Formula, Symmetry, Case, Theory, Remark, Result
reaction Ta((CH3)3CN)(N(CH3)2)2(NH2)* → Ta((CH3)3CN)(N(CH3)2)2* + NH2* on N-terminated ε-TaN(10-11), -, -, r²SCAN+rVV10//rev-vdW-DF2, "the same calculation in rev-vdW-DF2 missed its lab check; the barrier may be far too high, as the path may not begin at the reactant's lowest pose", activation barrier from the adsorbed reactant 0.99 eV
Ge (germanium), Fd3̄m, "ordered O-for-Ge substitution (1 per 16 Ge sites), uncharged Imm2 Ge₁₅O, stretched in the [111] direction, transverse and shear stresses relaxed", DFT (PBEsol), "not checked against measurements; the cell distorts with no load, and only one orientation of that was followed; earlier instabilities weren't tested", ideal tensile strength (first peak of the true stress) 10.3 GPa; engineering tensile strain at the peak stress 15.6 %; change in the ideal tensile strength from the pure host's -24.3 %
gaseous TaH2Cp2F, -, -, ωB97X-D3(BJ), -, dipole moment 3.95 D
α-cristobalite SiO₂(101) at 4.9 NH₂/nm², -, "etch step (*O)2Si(OH)2 + H2O(g) → (*O)Si(OH)3 + *OH (H2O breaking the Si-O back bond, with a neighbouring group of the surface as the proton's relay; once the site has reacted with 1 H2O), cell area 1.63 nm²", r²SCAN+rVV10, "the surface is metastable, as it has a lower form", length of the new Si-O bond in the product 1.62 Å; length of the new N-H bond in the product 1.01 Å; length of the new O-H bond in the product 0.98 Å
monoclinic ZrO2, P21/c, "F on O's site next to Sc on Zr's site, charge +1, spin 1/2, on the O site with 3 Zr at a mean 2.09 Å, about C1 symmetry, nucleus: F with 2 Zr at 2.18 to 2.29 Å and 1 Sc at 2.19 Å, part of the defect, 2.79 Å from the atom with the most spin", DD-PBE0 on HSE06 geometries, -, isotropic ¹⁹F hyperfine coupling a 12.4 MHz; axial ¹⁹F hyperfine coupling b (A∥ = a + 2b) 15.0 MHz; net spin on the atom (in its Voronoi cell) 0.007 electrons
F diffusion along the Σ5 (001) twist grain boundary in bcc Mo, -, -, RPBE, the same calculation in r2SCAN missed its lab check, "activation energy including any defect formation (along [310]) 0.61 eV; activation energy including any defect formation (along [-130]) 0.61 eV; activation energy in the easiest direction minus the bulk's -0.10 eV; activation energy in the easiest direction minus the bulk's, plus the segregation energy -2.25 eV"
amorphous In-Ga-Zn oxide (In:Ga:Zn = 2:3:1), -, "O atom (bonded to 3 In and 1 Ga; 3.03 Å from the defect) at interstitial H (charge +1; as a hydroxyl; nearest metals Ga at 2.5 Å, In at 2.6 Å, In at 2.8 Å, In at 2.8 Å and In at 3.1 Å)", HSE06 on r²SCAN geometries, such values missed their lab check; a learned potential made the glass, quadrupole coupling C_Q of ¹⁷O -2.74 MHz
non-crystalline In–Ga–Zn oxide with [In]:[Ga]:[Zn] = 1:1:4, -, "Zn atom (bonded to 4 O; 3.57 Å from the defect) at an O vacancy holding one H (charge +1; as H on metal; the missing O was bonded to 1 In and 2 Zn; nearest metals Zn at 1.7 Å, Zn at 1.7 Å, Zn at 2.8 Å, In at 3.0 Å and In at 3.3 Å)", r2SCAN meta-GGA, "not checked against measurements; a learned potential made the glass; includes a lasting rearrangement of the glass; without the cell's charged background, about 0.2 eV higher per unit of positive charge; with the core hole its sign may differ", initial-state Zn 1s binding-energy shift (relative to its element's mean in the defect-free film) -0.69 eV; initial-state Zn 1s binding-energy shift (relative to the same atom without the defect) -0.22 eV
orthorhombic RhSi (rhodium silicide), Pnma, "silver diffusing by the vacancy mechanism, substitutional on the Si site, paired with a Si vacancy, b < a < c setting", r2SCAN meta-GGA, not checked against measurements; activation energies built on it missed their lab check, migration barrier (along [010]) 0.91 eV; upper bound on the migration barrier (in all three dimensions) 2.03 eV; top of the highest hop in which the guest moves (above the lowest guest-vacancy pair) 0.27 eV
the reaction Rh(cyclo[CCH2CH2CHCHCH2CH2CH])* → Rh* + cyclo[CCH2CH2CHCHCH2CH2CH]* on Rh(100), -, -, rev-vdW-DF2, this method puts whole depositions too far uphill, reaction energy (each species adsorbed separately) 0.19 eV
zinc-blende gallium(III) phosphide, -, "tin–vacancy pair moving on the gallium sublattice, path: the lowest for long-range travel, charge -2", r2SCAN meta-GGA, a rival form or path lies close; not checked against measurements, migration barrier at a hydrostatic volume change of -1.5% 2.292 eV; migration barrier at a hydrostatic volume change of +1.5% 2.276 eV; migration barrier at -2% biaxial strain in the (001) plane in the most favourable orientation 2.108 eV; migration barrier at +2% biaxial strain in the (001) plane in the most favourable orientation 2.131 eV; migration barrier at -1% strain under uniaxial stress along [110] in the most favourable orientation 2.227 eV; migration barrier at +1% strain under uniaxial stress along [110] in the most favourable orientation 2.251 eV
hydrolytic cleavage of the Si–O bond in aqueous Si(OH)₃-OH, -, "model with 4 extra explicit waters, reacting associatively in pure water", DLPNO-CCSD(T)/CBS//B3LYP-D4 plus ωB97M-V/SMD solvation, "this method missed its lab check; in ωB97M-V/SMD it lies below a neighboring minimum, so is no barrier from that side", "Gibbs energy of the first transition state relative to the separated reactants (Si-O forms and H transfer, 25 °C) 85.3 kJ/mol; Gibbs energy of the second transition state relative to the separated reactants (2 H transfers, 25 °C) 97.7 kJ/mol"
[Hf(C₆H₄O₂)₂(H₂O)₃] = [Hf(C₆H₄O₂)₂(OH)(H₂O)₂]⁻ + H⁺ in aqueous solution, -, "ligand, in any protonation state: catecholate", ωB97M-V/C-PCM//B3LYP-D4 with no outer waters and a literature proton hydration energy, the same calculation in ωB97M-V/SMD missed its lab check, pKa at 25 °C 0.7
reaction Ru(EtCp)2* → Ru(EtCp)* + (EtCp)* on Al-terminated RuAl(100) precovered with 1.2 (EtCp) per nm², -, supercell area of 1.61 nm², rev-vdW-DF2, "the barrier may be too high, as the path starts above the reactants' lowest state; the layer rearranges into a higher form than its reference, and a lower one may exist; the search may have missed a lower arrangement of the layer; the saddle is mainly another motion than the bond's breaking", Ru-C distance in the transition state (breaking bond) 2.14 Å; magnitude of the transition state's imaginary frequency (rigid slab) 28 cm-1; net Bader charge on the adsorbate in the transition state -0.67 e; zero-point correction to the forward barrier -0.13 eV
bare Ag(111) surface, -, "reaction AlMe3 → AlMe2* + Me* (dissociative adsorption), 1.15 nm² supercell", rev-vdW-DF2//r²SCAN+rVV10, r2SCAN+rVV10 missed its lab check on barriers, activation barrier (from the adsorbed state) 0.71 eV; transition-state energy (relative to the separated reactants) 0.08 eV; reverse barrier 0.01 eV; overall barrier (largest rise from any state to a later one) 0.71 eV
non-crystalline InGaZnO₄ formed by cooling at 3 kelvin per picosecond, -, "O atom (bonded to 2 Ga and 2 Zn; to 1 Ga and 2 Zn without the defect; 3.17 Å from the defect) at an O vacancy holding one H (charge -1; as H on metal; the missing O was bonded to 2 In and 2 Zn; nearest metals In at 1.7 Å, Zn at 1.9 Å, In at 2.1 Å, Zn at 2.4 Å and Ga at 3.4 Å)", r2SCAN meta-GGA, "not checked against measurements; a learned potential made the glass; it may ionize in a larger cell; metals trap two of the electrons, and in HSE06 such forms are almost never as stable as charge +1; without the cell's charged background, about 0.2 eV higher per unit of positive charge; with the core hole its sign may differ", initial-state O 1s binding-energy shift (relative to its element's mean in the defect-free film) 0.60 eV; initial-state O 1s binding-energy shift (relative to the same atom without the defect) 0.82 eV
polar orthorhombic (Pca21) Hf0.5Zr0.5O2, -, "(011) film at +2% biaxial strain, one quasi-random Hf16Zr16O64 cell, uniform polarization reversal through the tetragonal structure", r²SCAN+rVV10, the tetragonal structure is distorted, volume per cation site (at the transition state) 34.45 Å³; calculated band gap (at the transition state) 4.84 eV
HfO2, Pca21, "La on Hf's site next to Zr on Hf's site, charge 0, spin 1/2, about C1 symmetry, nucleus: Zr with 7 O at 1.98 to 2.31 Å, part of the defect, 3.69 Å from the atom with the most spin", DD-PBE0 on HSE06 geometries, "a lower, rearranged state exists; the electron may be partly the host's own", quadrupole coupling eQVzz/h of ⁹¹Zr 30.1 MHz; net spin on the atom (in its Voronoi cell) 0.000 electrons
H adsorbed on free-standing single-layer WSi₂N₄, -, -, rev-vdW-DF2, -, most stable charge with Fermi level in mid gap -1 e
β-gallia, C2/m, "nitrogen substituting for oxygen adjacent to lithium substituting for gallium (NO–LiGa), charge +1, spin 1, on the Ga site with 4 O at a mean 1.84 Å and the O site with 3 Ga at a mean 1.91 Å, about C1 symmetry, nucleus: Ga with 5 O at 1.92 to 2.04 Å and 1 N at 2.20 Å, 2.2 Å from the atom with the most spin", HSE06 hybrid DFT, the isotropic part lacks core polarization, principal ⁶⁹Ga hyperfine value (smallest in size) 28.2 MHz; principal ⁶⁹Ga hyperfine value (middle in size) 28.9 MHz; principal ⁶⁹Ga hyperfine value (largest in size) 53.0 MHz
"antipolar orthorhombic (Pbca) ZrO₂ doped with 6.25 cat.% Ba, charge-compensated by oxygen vacancies on 3.12% of the O sites", -, "lattice-matched to the polar phase's (111) plane under +2% biaxial strain, own minimum-energy orientation, cation disorder from a single Zr₃₀Ba₂O₆₂ SQS", HSE06 on r²SCAN+rVV10 geometries, not checked against measurements, calculated band gap (counting any defect levels) 5.27 eV
non-crystalline In–Ga–Zn oxide with [In]:[Ga]:[Zn] = 5:1:6, -, "Zn atom (bonded to 5 O; 3.78 Å from the defect) at an O vacancy (charge 0; the missing O was bonded to 3 In; nearest metals In at 1.5 Å, In at 2.2 Å, In at 2.6 Å, In at 3.5 Å and Zn at 3.5 Å)", LAK on r²SCAN geometries, such values missed their lab check; a learned potential made the glass; includes a lasting rearrangement of the glass, quadrupole coupling C_Q of ⁶⁷Zn -24.6 MHz
a-Ta₂O₅ (4.7 OH/nm²), -, "etch step HF(g) → F (on 1 Ta) + H (on 1 OH) (HF splitting its H-F bond, starting over Ta and O), cell area 1.27 nm²", rev-vdW-DF2//r²SCAN+rVV10, "not checked against measurements; one patch of a glass that a learned potential made; the surface is metastable, as it has a lower form", "adsorption energy before reaction (negative if bound) -1.00 eV; reaction energy (from the separated reactants to the product) -0.61 eV; energy of the same dissociation (from the separated reactants to its lowest product found, which may be bonded otherwise than in the equation) -1.16 eV"
amorphous In2O3, -, "O atom (of a hydroxyl; neighbours In at 2.17 Å (which has 6 O), In at 2.21 Å (5 O), In at 2.38 Å (6 O); H at 0.971 Å; 0.97 Å from the defect) at interstitial H (charge +1; as a hydroxyl; nearest metals In at 2.7 Å, In at 2.7 Å, In at 2.7 Å, In at 3.2 Å and In at 3.8 Å)", r2SCAN meta-GGA, such values missed their lab check; a learned potential made the glass; the structure isn't a minimum in HSE06, quadrupole coupling C_Q of ¹⁷O -6.22 MHz; field-gradient asymmetry η 0.43